Simulation summary

r²SCAN predicts that an O atom (bonded to 1 In, 1 Ga and 1 Zn; 2.67 Å from the defect) at interstitial H (charge +1; as a hydroxyl; nearest metals Ga at 2.6 Å, In at 2.7 Å, In at 2.7 Å, Ga at 3.0 Å and Zn at 3.4 Å) in amorphous InGaZnO4 (remark: not checked against measurements; a learned potential made the glass; includes a lasting rearrangement of the glass; without the cell's charged background, about 0.2 eV higher per unit of positive charge; with the core hole its sign may differ) has an initial-state O 1s core-level binding energy shift relative to the O average in the defect-free film of -0.14 eV and an initial-state contribution to the O 1s binding energy shift, referenced to the same atom with no defect present of -0.07 eV.
r²SCAN predicts that an O atom (bonded to 1 In and 2 Ga; 2.92 Å from the defect) at an O vacancy (charge 0; the missing O was bonded to 1 In and 2 Ga; nearest metals Ga at 1.5 Å, Ga at 1.7 Å, In at 2.3 Å, In at 3.5 Å and In at 3.6 Å) in amorphous In-Ga oxide (In:Ga = 1:1) (remark: not checked against measurements; a learned potential made the glass; with the core hole its sign may differ) has an initial-state O 1s core-level binding energy shift relative to the O average in the defect-free film of -0.64 eV and an initial-state contribution to the O 1s binding energy shift, referenced to the same atom with no defect present of -0.16 eV.
r²SCAN predicts that an O atom (bonded to 1 Ga and 3 Zn; 3.42 Å from the defect) at interstitial H (charge -1; as H on metal; nearest metals Ga at 1.6 Å, Zn at 2.2 Å, Ga at 2.5 Å, Zn at 2.9 Å and Zn at 3.0 Å) in amorphous oxide of Ga and Zn in the atomic ratio 1:1 (remark: not checked against measurements; a learned potential made the glass; usually not the lowest form at this charge; without the cell's charged background, about 0.2 eV higher per unit of positive charge; with the core hole its sign may differ) has an initial-state O 1s core-level binding energy shift relative to the O average in the defect-free film of -0.25 eV and an initial-state contribution to the O 1s binding energy shift, referenced to the same atom with no defect present of -0.13 eV.
r²SCAN predicts that an O atom (neighbours Ga at 1.83 Å (which has 4 O), Ga at 1.85 Å (4 O), Zn at 1.96 Å (4 O)) in amorphous oxide of Ga and Zn in the atomic ratio 2:1 (quenched, defect-free, sample ID 8) (remark: not checked against measurements; a learned potential made the glass) has an initial-state O 1s core-level binding energy shift relative to the O average in the defect-free film of 0.10 eV.
r²SCAN gives an O atom (of a hydroxyl; neighbours In at 2.21 Å (which has 6 O), In at 2.24 Å (6 O), In at 2.25 Å (6 O); H at 0.969 Å; 0.97 Å from the defect) at two interstitial H from a split H2 (charge 0; as one H on metal and a hydroxyl; the metals nearest to either H are In at 1.7 Å, In at 2.7 Å, In at 2.8 Å, In at 2.9 Å and In at 3.2 Å) in amorphous In2O3 (remark: not checked against measurements; a learned potential made the glass; includes a lasting rearrangement of the glass; with the core hole its sign may differ) an initial-state O 1s core-level binding energy shift relative to the O average in the defect-free film of 1.17 eV and an initial-state contribution to the O 1s binding energy shift, referenced to the same atom with no defect present of 1.37 eV.
r²SCAN predicts that an O atom (bonded to 4 Zn; 3.87 Å from the defect) at interstitial H (charge -1; as a hydroxyl; nearest metals Zn at 2.2 Å, Zn at 2.3 Å, Zn at 2.4 Å, Zn at 2.4 Å and Zn at 2.5 Å) in amorphous oxide of In and Zn in the atomic ratio 1:5 (remark: not checked against measurements; a learned potential made the glass; metals trap two of the electrons, and in HSE06 such forms are almost never as stable as charge +1; includes a lasting rearrangement of the glass; without the cell's charged background, about 0.2 eV higher per unit of positive charge; with the core hole its sign may differ) has an initial-state O 1s core-level binding energy shift relative to the O average in the defect-free film of -0.23 eV and an initial-state contribution to the O 1s binding energy shift, referenced to the same atom with no defect present of -0.07 eV.
r²SCAN predicts that an O atom (bonded to 3 Ga; 2.36 Å from the defect) at an O vacancy (charge +2; the missing O was bonded to 3 Ga and 1 Zn; nearest metals Zn at 2.3 Å, Ga at 2.4 Å, Ga at 2.5 Å, Ga at 2.6 Å and Ga at 3.2 Å) in amorphous oxide of Ga and Zn in the atomic ratio 5:1 (remark: not checked against measurements; a learned potential made the glass; includes a lasting rearrangement of the glass; without the cell's charged background, about 0.2 eV higher per unit of positive charge; with the core hole its sign may differ) has an initial-state O 1s core-level binding energy shift relative to the O average in the defect-free film of 0.91 eV and an initial-state contribution to the O 1s binding energy shift, referenced to the same atom with no defect present of 0.19 eV.
r²SCAN gives an O atom (bonded to 4 In; 3.89 Å from the defect) at an O vacancy (charge +2; the missing O was bonded to 4 In; nearest metals In at 2.2 Å, In at 2.4 Å, In at 2.5 Å, In at 2.8 Å and Zn at 3.3 Å) in amorphous In-Ga-Zn-O (In:Ga:Zn = 3:1:1) (remark: not checked against measurements; a learned potential made the glass; includes a lasting rearrangement of the glass; without the cell's charged background, about 0.2 eV higher per unit of positive charge; with the core hole its sign may differ) an initial-state O 1s core-level binding energy shift relative to the O average in the defect-free film of -0.09 eV and an initial-state contribution to the O 1s binding energy shift, referenced to the same atom with no defect present of -0.07 eV.
r²SCAN gives an O atom (bonded to 3 Ga; 3.89 Å from the defect) at an O vacancy holding two H (charge +2; as one H on metal and a hydroxyl; the missing O was bonded to 3 Ga; nearest metals Ga at 1.7 Å, Ga at 2.1 Å, Ga at 2.9 Å, Ga at 3.3 Å and Ga at 3.4 Å) in amorphous Ga2O3 (remark: not checked against measurements; a learned potential made the glass; without the cell's charged background, about 0.2 eV higher per unit of positive charge; with the core hole its sign may differ) an initial-state O 1s core-level binding energy shift relative to the O average in the defect-free film of 0.22 eV and an initial-state contribution to the O 1s binding energy shift, referenced to the same atom with no defect present of 0.16 eV.
r²SCAN predicts that an O atom (bonded to 3 In and 1 Zn; 3.95 Å from the defect) at interstitial H (charge +1; as a hydroxyl; nearest metals Zn at 2.3 Å, In at 2.6 Å, In at 2.7 Å, In at 2.7 Å and In at 2.8 Å) in amorphous In-Zn oxide (In:Zn = 2:1) (remark: not checked against measurements; a learned potential made the glass; the structure isn't a minimum in HSE06; without the cell's charged background, about 0.2 eV higher per unit of positive charge; with the core hole its sign may differ) has an initial-state O 1s core-level binding energy shift relative to the O average in the defect-free film of 0.38 eV and an initial-state contribution to the O 1s binding energy shift, referenced to the same atom with no defect present of 0.14 eV.
r²SCAN predicts that an O atom (bonded to 1 In and 3 Zn; 3.29 Å from the defect) at an O vacancy with one H 2.9 Å away (charge -1; as H on metal; the missing O was bonded to 4 Zn; the metals nearest to the vacant site are Zn at 1.5 Å, Zn at 1.6 Å, Zn at 1.8 Å, Zn at 2.3 Å and Zn at 3.2 Å) in amorphous oxide of In and Zn in the atomic ratio 1:2 (remark: not checked against measurements; a learned potential made the glass; it may ionize in a larger cell; metals trap two of the electrons, and in HSE06 such forms are almost never as stable as charge +1; without the cell's charged background, about 0.2 eV higher per unit of positive charge; with the core hole its sign may differ) has an initial-state O 1s core-level binding energy shift relative to the O average in the defect-free film of -0.48 eV and an initial-state contribution to the O 1s binding energy shift, referenced to the same atom with no defect present of 0.01 eV.
r²SCAN predicts that an O atom (bonded to 1 In, 1 Ga and 1 Zn; 2.78 Å from the defect) at an O vacancy with one H 2.3 Å away (charge -1; as H on metal; the missing O was bonded to 1 In, 2 Ga and 1 Zn; the metals nearest to the vacant site are Ga at 1.6 Å, In at 1.7 Å, Ga at 2.5 Å, Zn at 2.6 Å and In at 3.7 Å) in amorphous In-Ga-Zn-O (In:Ga:Zn = 1:2:1) (remark: not checked against measurements; a learned potential made the glass; metals trap two of the electrons, and in HSE06 such forms are almost never as stable as charge +1; without the cell's charged background, about 0.2 eV higher per unit of positive charge; with the core hole its sign may differ) has an initial-state O 1s core-level binding energy shift relative to the O average in the defect-free film of -0.84 eV and an initial-state contribution to the O 1s binding energy shift, referenced to the same atom with no defect present of -0.02 eV.